Simulation summary

O vacancy decorated with 2 H atoms near the amorphous Al2O3/amorphous SiO2 interface, depth in a-Al2O3 = 0.6 Å, relative to interface 1 / DFT (r2SCAN) (remark: one site in one model; a metastable level in HSE06; includes a wider rearrangement of the stack; the same calculation in HSE06 missed its lab check) / transition level above valence band of amorphous Al2O3 (+2/+1): 3.86 eV / transition level above valence band of amorphous Al2O3 (+1/0): 0.39 eV